At the GGA-PBEsol level, the band of the bend of OH bonded to Si (mixed with the Si-O stretch of OH bonded to Si; one mode per cell) at the reacting site before the step O-MoCl4* + N2H4 → O-MoCl3(NHNH2)* + HCl (earlier: MoCl5 binds at O-H and loses Cl as HCl) on α-cristobalite SiO2(101) with 4.9 single silanols per nm² (1.6 nm² cell) (remark: not checked against measurements) shows an infrared intensity (per cell, field normal to the surface) of 3.2 km/mol. At the r²SCAN on HSE06 geometries level, the Mg<sub>Ga</sub>–V<sub>P</sub> complex in 3C-gallium phosphide (charge -3, spin 1/2, about Cs symmetry, nucleus: P with 4 Ga at 2.36 to 2.38 Å, 6.27 Å from the atom with the most spin, mean of 2 alike) shows a net spin on the atom (in its Voronoi cell) of 0.021 electrons. At the HSE06 ΔSCF on r²SCAN+rVV10 geometries level, a surface Ti atom (bonded to 6 O; 1.4 Å below the adsorbate-free surface's top heavy atom; one of 2 alike) beside intact adsorbed HfF4 on hydroxylated (001) surface of anatase TiO<sub>2</sub> with 4.7 terminal OH groups per nm² (adsorbed at an areal density of 0.78/nm²) (remark: its lab check passed, but had no case like this; the real surface's full reconstruction is left out; its calibration, in a metal, may not carry over; less sure for a transition metal in a compound) shows a core-level Ti 2p3/2 binding energy (from the vacuum level of the adsorbate-free surface, calibrated to one measured line) of 463.70 eV. At the PBE0-D3(BJ)/SMD//B3LYP-D4 level, water-induced Si–O bond rupture in a low-κ organosilicate modeled as a Si(CH<sub>3</sub>)<sub>2</sub>F-OSiH<sub>3</sub> cluster in aqueous solution (associative route in pure H₂O, 3 explicit waters in addition to the reactants) (remark: this method missed its lab check) shows a Gibbs energy barrier at 25 °C (largest rise from the reactants or any minimum reached first) of 93.1 kJ/mol and a log10 of the Eyring rate per bond in s⁻¹ (25 °C, in pure water) of -3.5. At the rev-vdW-DF2 level, a lone Mg adatom on TiN(111) with a complete NH adlayer where the next N atoms would sit (remark: the same calculation in r2SCAN+rVV10 missed its lab check on barriers; an idealized termination) shows a hopping diffusion barrier in the easiest direction of 0.589 eV. At the harmonic transition-state theory on rev-vdW-DF2 level, H elimination from adsorbed Si<sub>3</sub>H<sub>8</sub> to adsorbed SiH<sub>3</sub>SiHSiH<sub>3</sub> on Si-terminated IrSi(011) (lattice axes b < a < c) carrying 8.9 Cl/nm² (in-plane cell area 1.57 nm²) (remark: this method missed its lab check on clean surfaces' barriers) shows a log10 of the forward rate constant in s⁻¹ (200 °C) of 3.2, a log10 of the forward rate constant in s⁻¹ (300 °C) of 4.4 and a log10 of the forward rate constant in s⁻¹ (400 °C) of 5.2. At the r²SCAN molecular dynamics level, the recoil ejection of F from the surface of initially bare cubic TaN(100), then modified (added F: 5.2 per nm²) (kick along the outward normal to the F atom, which has 1 F-Ta bond to the surface and is outermost, 0.77 nm² cell at 0 K) (remark: not checked against measurements; the fragment may still share charge with the slab where its flight was stopped; r2SCAN probably overstates the slab's magnetism; from the kinematics of one elastic head-on hit from behind, so not a sputtering threshold) shows a minimum He ion energy to give the threshold recoil of 10.4 eV, a minimum Ne ion energy to give the threshold recoil of 6.01 eV, a minimum Ar ion energy to give the threshold recoil of 6.87 eV, a minimum Kr ion energy to give the threshold recoil of 9.96 eV, a minimum Xe ion energy to give the threshold recoil of 13.6 eV and a minimum electron energy to give the threshold recoil of 49.6 keV. At the HSE level, the Ba<sub>Hf</sub>–Ta<sub>Hf</sub> complex in monoclinic hafnium oxide (P2<sub>1</sub>/c, monoclinic) (-2 charge state, S = 1/2, symmetry close to C1) shows a net spin on all the Ba atoms of 0.00 electrons, a net spin on all the Hf atoms of 0.08 electrons, a net spin on all the O atoms of 0.25 electrons and a net spin on all the Ta atoms of 0.67 electrons. At the RPBE//rev-vdW-DF2 level, Si<sub>3</sub>H<sub>8</sub>* dissociation to SiH<sub>3</sub>SiH<sub>2</sub>SiH<sub>2</sub>* and H* on CH<sub>3</sub>CH(CH<sub>3</sub>)O-precovered (4.4 nm⁻²), Si-terminated C54-TiSi<sub>2</sub>(111) (in-plane cell area 1.36 nm²) (remark: the surface itself rearranges; the layer rearranges into a lower form than its reference; an adsorbed state may be short-lived; it may split as it lands; the layer has a lower arrangement that the search missed; the saddle has no imaginary mode on a rigid slab; counts from the reactant's rearranged layer; the top may be too high, as its layer is in a higher form than the reactant's; the search may have missed a lower arrangement of the layer; the barrier may be too low, as DFT didn't follow the whole path; the reactant is unbound in this method, so this means little) shows an activation barrier from the adsorbed reactant of 3.37 eV. At the harmonic transition-state theory on optB88-vdW//rev-vdW-DF2 level, the reaction MoH2Cp2* + H* → MoH2(Cp)* + CpH* on Mo(110) (remark: the same calculation in rev-vdW-DF2 missed its lab check on barriers; an adsorbate's ring lies on the surface, and has nearly left its metal; the saddle is only one stage's, and another may be higher; the barrier may be far too high, as the path may not begin at the reactant's lowest pose; DFT didn't follow the whole path) shows a log10 of the forward rate constant in s⁻¹ (200 °C, per site at unit coverages) of 1.1, a log10 of the forward rate constant in s⁻¹ (300 °C, per site at unit coverages) of 3.2 and a log10 of the forward rate constant in s⁻¹ (400 °C, per site at unit coverages) of 4.7. According to optB88-vdW//rev-vdW-DF2, the dissociation of adsorbed SiI<sub>3</sub>N(CH<sub>3</sub>)<sub>2</sub> into adsorbed SiI<sub>2</sub>N(CH<sub>3</sub>)<sub>2</sub> and adsorbed I on the Si-terminated (021) surface of ZrSi<sub>2</sub> (c < a < b setting) (remark: the same calculation in rev-vdW-DF2 missed its lab check) has an activation barrier from the adsorbed reactant of 0.00 eV and an energy of the transition state relative to the gas-phase reactant of -1.14 eV. According to RPBE on r²SCAN geometries, Cr migration by the vacancy mechanism in IrAl (Pm-3m) (on Al's site, paired with a vacancy of Al) (remark: not checked against measurements; activation energies built on it missed their lab check) has a migration barrier (in all three dimensions) of 3.12 eV and a top of the highest hop in which the guest moves (above the lowest guest-vacancy pair) of 3.12 eV. According to r²SCAN on HSE06 geometries, the La<sub>Hf</sub>–V<sub>O</sub> complex in hafnium silicate (I4<sub>1</sub>/amd, tetragonal) (net charge -2, electron spin 1/2, roughly Cs local symmetry) has a net spin on all the Hf atoms of 0.42 electrons, a net spin on all the La atoms of 0.18 electrons, a net spin on all the O atoms of 0.25 electrons and a net spin on all the Si atoms of 0.15 electrons. According to r²SCAN, Al<sub>3</sub>Ni<sub>2</sub> (P-3m1, trigonal) (D5_13, tensile loading in the [0001] direction under uniaxial stress) has a transverse strain (along [2-1-10], at 15% tensile strain) of -2.9 %, a transverse strain (along [2-1-10], at 17.5% tensile strain) of -3.3 %, a transverse strain (along [2-1-10], at 20% tensile strain) of -3.7 %, a transverse strain (along [2-1-10], at 22.5% tensile strain) of -4.1 % and a transverse strain (along [2-1-10], at 25% tensile strain) of -4.5 %. At the r²SCAN+rVV10 in VASP level, pyridine adsorbed on Ge(111), with one H on each top Ge atom (molecularly adsorbed at 0.80 per nm²) (remark: not checked against measurements) shows an adsorption energy (negative if bound) of -0.32 eV. According to HSE, the oxygen vacancy near the interface between amorphous Al<sub>2</sub>O<sub>3</sub> and ZnO(11-20) (3.9 Å into the ZnO from interface 2, site bonded to 4 Zn) (remark: one site in one model; shallow levels aren't counted) has a stable charge with the Fermi level at the VBM of ZnO of 2 e and a stable charge with the Fermi level at the CBM of ZnO of 0.00 e. According to PBEsol on rescaled RPBE geometries, B trapped at a vacancy in Ni (Fm-3m) (ferromagnetic, B next to 8 Ni) (remark: not checked against measurements) has a binding energy of interstitial B to the vacancy (positive if they attract, without zero-point energy) of 1.19 eV and a binding energy of interstitial B to the vacancy (positive if they attract, with zero-point energy from RPBE) of 1.26 eV. At the TASK on r²SCAN+rVV10 geometries level, t-PbZr<sub>0.5</sub>Ti<sub>0.5</sub>O<sub>3</sub>(001) (space group P4mm) between TiN(001) electrodes in short circuit (17 cation planes thick, ending in PbO, ordered alloy, rock-salt TiN strained to fit the film, abrupt single-domain model) (remark: not checked against measurements; the electrode is strained by up to 5.5%; sensitive to spin; a band edge is near the Fermi level in r2SCAN+rVV10, so carriers may spill into the film) shows an out-of-plane electric field in the film (negative if it opposes the polarization) of 2.4 MV/cm. At the optB88-vdW//rev-vdW-DF2 level, the reaction Ni(CH2CHCH2)(Cp)* → Ni(cyclo[CCHCHCHCH])(CH2CHCH2)* + H* on Ni/Si-terminated NiSi(111) precovered with 3.5 CH3 per nm² (in-plane cell area 1.16 nm²) (remark: the same calculation in rev-vdW-DF2 missed its lab check on clean surfaces' barriers; the barrier may be far too high, as the path may not begin at the reactant's lowest pose; the layer rearranges into a higher form than its reference, and a lower one may exist; it binds differently on the clean surface) shows an energy of the transition state less that on the clean surface, both relative to the gas of 0.81 eV. According to r²SCAN, a free-standing 1.19 nm thick (111) film of Ag (Fm-3m) (5 atomic layers, with 6.9 F atoms/nm² adsorbed in an ordered layer on the top face) (remark: not checked against measurements) has an adsorption energy per F atom (against ½ F2, negative if bound, without zero-point energy) of -2.69 eV. At the r²SCAN-D4/SMD//B3LYP-D4 level, the aqueous cleavage of the Si-P bond of SiF3-PH2 (a cluster model of phosphorus-doped silicon) by F⁻ (3 further explicit waters, etchant at 1 mol/L, associative path) (remark: this method missed its lab check; the change with temperature is unreliable) shows a log10 of the Eyring rate per bond in s⁻¹ (80 °C, 1 mol/L of etchant) of 6.1. According to HISS, a vanadium atom occupying a Si lattice site in sinoite (disilicon dinitride oxide) (net spin moment: 0 μB for charge +1, 1 μB for charge 0) (remark: this method missed its lab check) has a transition level above valence band (+1/0) of 1.66 eV and a transition level below conduction band (+1/0) of 5.77 eV. According to r²SCAN, a Zn atom (bonded to 4 O; 2.92 Å from the defect) at an O vacancy holding one H (charge -1; as H on metal; the missing O was bonded to 2 Ga and 1 Zn; nearest metals Ga at 1.6 Å, Zn at 2.0 Å, Ga at 2.9 Å, Zn at 3.0 Å and Zn at 3.3 Å) in amorphous Ga-Zn oxide (Ga:Zn = 1:5) (remark: such values missed their lab check; a learned potential made the glass; metals trap two of the electrons, and in HSE06 such forms are almost never as stable as charge +1) has a quadrupole coupling C_Q of ⁶⁷Zn of 47.1 MHz and a field-gradient asymmetry η of 0.37. According to PBEsol ΔSCF on HSE06 geometries, an Al atom (bonded to 4 O at 1.72 to 1.84 Å; bonded to the added O; 1.0 Å into the amorphous Al2O3 from the interface) at an As dangling bond (backed by one Al, one Ga and one In) with O in place of the As (charge 0; 0.7 Å into the In0.5Ga0.5As from the interface) in a stack of Al2O3 on As-terminated In0.5Ga0.5As(001) (remark: atoms' shifts narrowly missed their lab check; one small model of the interface; the alloy is an ordered stand-in; the frozen core made Al's shifts 12% off in test molecules) has a core-level Al 2p binding-energy shift (relative to the same atom without the defect) of -0.19 eV, an initial-state part of the Al 2p shift (relative to the same atom without the defect) of -0.65 eV and a final-state (screening) part of the Al 2p shift (relative to the same atom without the defect) of 0.46 eV.